Computed values

We ran r²SCAN ΔSCF on r²SCAN+rVV10 geometries on an F atom (bonded to S, and to Rh of the surface; one of 2 alike) of intact adsorbed SF4 on pristine Rh(111) (coverage 1.01 × 10¹⁴ cm⁻²) (remark: its lab check passed, but had no case like this) and found that its binding energy of the F 1s photoemission line (zero at the Fermi level, calibrated using one measured line) is 683.95 eV.
When CH3OH(a) → CH2OH(a) + H(a) on the Pt(111) facet is calculated with harmonic transition-state theory on r²SCAN+rVV10//rev-vdW-DF2 (remark: the same calculation in rev-vdW-DF2 missed its lab check on barriers), the log10(k_1/s⁻¹), forward step, T = 200 °C is 7.5, the log10(k_1/s⁻¹), forward step, T = 300 °C is 8.4, the log10(k_1/s⁻¹), forward step, T = 400 °C is 9.1, the log₁₀(k_−1/s⁻¹), reverse step, per site with θ = 1 for each reacting adsorbate, T = 300 °C is 4.4 and the log10 γ at 300 °C, γ = reaction probability per gas-surface collision is -1.5.
When Ti substituting for Al at the Σ3 (112)[1-10] symmetric tilt grain boundary in CsCl-type NiAl (1.24 solute atoms per nm²) is calculated with r2SCAN, the minimum Ti–Ni separation is 2.44 Å, the minimum Ti–Al separation is 2.85 Å and the expansion normal to the boundary relative to the clean boundary is 0.01 Å.
We ran transition-state theory on r²SCAN+rVV10 on MoCl5 adsorbed on a full inhibitor layer of 2,2,6,6-tetramethyl-3,5-heptanedione (enol) (bound by Hthd + NH2* → C11H19O2* + NH3; 1.7 per nm²) on a-Si3N4 with 4.3 NH2/nm² and 4.3 NH/nm² (cell footprint 1.16 nm², gas pressure set to 10 Pa) (remark: not checked against measurements; its electronic state is in doubt; one patch of a glass that a learned potential made; the slab has a lower form; with estimated vibrations) and found that its log₁₀ of the equilibrium fractional surface coverage of the undissociated molecule at 400 °C, reactions excluded is -7.6.
We ran harmonic transition-state theory on RPBE//rev-vdW-DF2 on Co(PF2)(PF3)2(ads) → Co(PF3)2(ads) + PF2(ads) on mixed-terminated (Al/Co) CoAl(110) (remark: no saddle, as the path falls straight to the products) and found that its log₁₀(k_−1/s⁻¹), reverse step, per site with θ = 1 for each reacting adsorbate, T = 300 °C is 9.4.
We ran HSE06-D3(BJ)//r²SCAN+rVV10 on the reaction Ru(tmm)(CO)3 → Ru(tmm)(CO)2* + CO (Ru(tmm)(CO)3 = tricarbonyl(trimethylenemethane)ruthenium) at a full inhibitor layer of aniline (bound by aniline + OH* → C6H6N* + H2O; 2.3 per nm²) on hydroxylated monoclinic ZrO2(-111) with 4.5 bridging OH nm⁻² (1.33 nm² periodic slab model) (remark: not checked against measurements; other bonds change too) and found that its reaction energy from the separated reactants to the separated products is 0.39 eV.
We ran HSE06 on C_Si near the interface of SiO2 with the polar (0001) and (000-1) faces of 4H-SiC (0.8 Å into the 4H-SiC from interface 1, the Si face, (0001), of 4H-SiC against SiO2, at a site bonded to 3 C + 1 O, Fermi level at the VBM of 4H-SiC, against graphite and Si) (remark: one site in one model; not converged with the cell's size; not checked against measurements) and found that its E_f (q = -2) is 10.78 eV.
When the removal of one surface atom as GaCl3(g) on surface of amorphous InGaZnO4, initially clean, on which O atoms at an areal density of 6.0 nm⁻² have each been replaced with 2 Cl (in-plane supercell area: 1.16 nm2) is calculated with HSE06//r²SCAN+rVV10 (remark: not checked against measurements; a rebuilt layer, which a real surface needn't reach; an upper bound; one patch of a glass that a learned potential made), the energy of removal at the most favourable site found, using surface ligands where any are needed is 0.07 eV.
When the aqueous cleavage of the P-O bond of PH(O)(OCH2CH3)-OCH2CH3 by OH⁻ (3 further explicit waters, etchant at 1 mol/L, associative path) is calculated with PBE0-D3(BJ)/SMD//B3LYP-D4 (remark: this method missed its lab check; the change with temperature is unreliable), the log₁₀(k_TST/s⁻¹) per bond (80 °C, [etchant] = 1 M) is 0.8.
When the acid–base equilibrium C7H5O3⁻ ⇌ H⁺ + C7H4O3²⁻ in aqueous medium (ligand, in any protonation state: salicylate) is calculated with r²SCAN-D4/SMD//B3LYP-D4 with 12 explicit outer waters (remark: the method's mean absolute error on like measurements is 2.0 log units), the ionisation constant pKa at 25 °C is 10.3.
We ran HSE06 on r²SCAN+rVV10 geometries on wurtzite-type AlN containing Zr at 18.8% of cation sites and charge-balancing cation vacancies at 6.25% of cation sites (stress-free, one Al36Zr9N48 SQS, most favourable unconstrained ferroelectric reversal path identified in a cell of 48 f.u.) (remark: not checked against measurements) and found that its ferroelectric switching barrier is 53.8 meV per formula unit.
We ran binary-encounter-Bethe (BEB) theory on Hartree-Fock orbitals with an ωB97M-V threshold on gaseous WOI2 (name: diiodooxotungsten) (remark: not checked against measurements; its ionization threshold is unsure; Hartree-Fock's electronic state may differ from DFT's) and found that its total electron impact ionisation cross-section at 10 eV is 0.171 Å², its total electron impact ionisation cross-section at 12 eV is 1.00 Å², its total electron impact ionisation cross-section at 15 eV is 3.55 Å², its total electron impact ionisation cross-section at 20 eV is 7.40 Å², its total electron impact ionisation cross-section at 30 eV is 11.9 Å² and its total electron impact ionisation cross-section at 50 eV is 14.8 Å².